Calculated properties

[r²SCAN+rVV10] (101) face of α-cristobalite (SiO2) bearing 4.9 single silanols (≡Si–OH) per square nanometre, reaction O-SiH3* + H2Se → O-SiH2(SeH)* + H2 (co-reactant's ligand exchange; following O-H* + SiH3(NiPr2) → O-SiH3* + HNiPr2; the grafted Si is bonded to one O of the surface), 1.63 nm² supercell (remark: this method missed its lab check on barriers): activation barrier (from the adsorbed state) = 1.61 eV, transition-state energy (relative to the separated reactants) = 1.21 eV, reverse barrier (from the adsorbed products) = 2.02 eV